{"compound": "(110) AuFePd2 surface", "space_group": "No. 123", "system": "7.8 Å film", "method": "HSE06", "remark": "doubtful: the run may have ended in a false, metastable or unconverged electronic or spin state", "max. atomic spin moment ms [Bohr magnetons]": 3.755}